BaRuO4F (P-1), (001) surface, ending in 2 O over Ru
functional: r2SCAN meta-GGA
theoretical Eg(surface): 0.00 eV

SrBa2O3 (P-3m1), (10-11) surface plane, top layer half a plane of O, then Ba, O and Sr
functional: r2SCAN meta-GGA
theoretical Eg(surface): 2.51 eV

sodium tetrachlorozincate (Pnma), (100) surface plane, top layer Na, then 2 Cl
functional: r2SCAN meta-GGA
theoretical Eg(surface): 5.35 eV

C-type lutetium(III) oxide, (111) surface plane, top layer 3 O, then 3 O and 3 O
functional: r2SCAN meta-GGA
theoretical Eg(surface): 3.35 eV

Ca5SrO6 (C2/m), (10-1) surface plane, top layer Ca5SrO6, then Ca5SrO6
functional: r2SCAN meta-GGA
theoretical Eg(surface): 3.37 eV

alpha-strontium metatantalate, (100) surface plane, top layer 2 O, then Sr
functional: r2SCAN meta-GGA
theoretical Eg(surface): 3.19 eV

alpha-calcium tetrahydroborate (Fddd), (011) surface plane, top layer H, then B, 3 H and Ca
functional: r2SCAN meta-GGA
theoretical Eg(surface): 5.38 eV

Sr2ZnBiP (P21/m), (001) surface, ending in Sr over Bi
functional: r²SCAN+rVV10
theoretical Eg(surface): 0.57 eV

GeV4S8 (I-4m2), (110) surface, ending in 2 S over 2 S and 2 V
functional: r2SCAN meta-GGA
theoretical Eg(surface): 0.14 eV

silver rhodanide (C2/c), (10-1) surface plane, top layer S, then C
functional: r2SCAN meta-GGA
theoretical Eg(surface): 2.69 eV

rock-salt AgCl (Fm-3m), (110) surface, ending in AgCl over AgCl
functional: r2SCAN meta-GGA
theoretical Eg(surface): 1.48 eV

half-Heusler YPdBi (F-43m), (110) surface, ending in YPdBi over YPdBi
functional: r2SCAN meta-GGA
theoretical Eg(surface): 0.00 eV

Nb2SrKO6F (Immm), (001) surface plane, top layer K, then 2 O
functional: r2SCAN meta-GGA
theoretical Eg(surface): 2.41 eV

InZn2AgS4 (I-42m), (001) surface plane, top layer half a plane of Zn, then 2 S
functional: r2SCAN meta-GGA
theoretical Eg(surface): 1.52 eV

TaBa3As3O (Pnma), (001) surface plane, top layer Ba3As, then 2 As
functional: r²SCAN+rVV10
theoretical Eg(surface): 1.33 eV

MgCu2SiSe2S2 (C2), (100) surface plane, top layer half a plane of Cu, then SeS
functional: r2SCAN meta-GGA
theoretical Eg(surface): 1.68 eV

Y2OS2 (P21/c), (001) surface plane, top layer S, then S and O
functional: r2SCAN meta-GGA
theoretical Eg(surface): 2.85 eV

C3H5LiO4 (P21/c), (11-2) surface plane, top layer H (out of Li2H5CO), then Li2H4CO (out of Li2H5CO) and HO3
functional: r²SCAN+rVV10
theoretical Eg(surface): 4.63 eV

iron(II) pyrophosphate (P-1), (010) surface plane, top layer 2 O, then Fe
functional: r²SCAN+U
theoretical Eg(surface): 2.73 eV

yttrium aluminum monoclinic (P21/c), (001) surface plane, top layer O, then O and Y
functional: r2SCAN meta-GGA
theoretical Eg(surface): 2.66 eV

indium titanate (Pnma), (101) surface plane, top layer TiO2, then InO
functional: r2SCAN meta-GGA
theoretical Eg(surface): 2.34 eV

FeB2O4 (P-1), (001) surface plane, top layer O, then B
functional: r²SCAN+U
theoretical Eg(surface): 2.82 eV

Sn2P2S6 (Pc), (010) surface, ending in half a plane of S over half a plane of S and SnP
functional: r2SCAN meta-GGA
theoretical Eg(surface): 2.38 eV

TbCsP4O12 (P21), (10-1) surface plane, top layer half a plane of O, then 2 O, half a plane of O and TbP
functional: r2SCAN meta-GGA
remark: 4f levels left out
theoretical Eg(surface): 5.26 eV

RuYO4 (P21/c), (001) surface plane, top layer O, then Y
functional: r2SCAN meta-GGA
theoretical Eg(surface): 0.80 eV

Sr2YOsO6 (P21/c), (10-1) surface, ending in O over O and O
functional: r2SCAN meta-GGA
theoretical Eg(surface): 0.97 eV

columbite cobalt(II) niobate, (010) surface plane, top layer 6 O, then Co
functional: r²SCAN+U
theoretical Eg(surface): 2.88 eV

dirubidium trisulfide (Cmc21), (010) surface plane, top layer Rb, then Rb and 2 S
functional: r²SCAN+rVV10
theoretical Eg(surface): 1.28 eV

ordered Mg0.5Zn0.5Se (I-42d), (101) surface plane, top layer half a plane of Se, then Zn
functional: r²SCAN+rVV10
theoretical Eg(surface): 1.23 eV

SrAu2O4 (I41/a), (101) surface, ending in half a plane of Au over Sr
functional: r2SCAN meta-GGA
theoretical Eg(surface): 0.00 eV

PrTeCl (P4/nmm), (101) surface, ending in Te over Cl
functional: r²SCAN+rVV10
remark: 4f levels left out
theoretical Eg(surface): 0.73 eV

KNiPO4·H2O (Pmn21), (110) surface, ending in H (out of KH) over O, H, O, K (out of KH) and Ni
functional: r²SCAN+U
theoretical Eg(surface): 3.24 eV